Calculated properties

## (110) Ba₂As surface in Fm3̄m, cubic, 16.4 Å slab
HSE06 hybrid DFT results
density of states within about 0.2 eV of the Fermi level: 0.624 states/eV per atom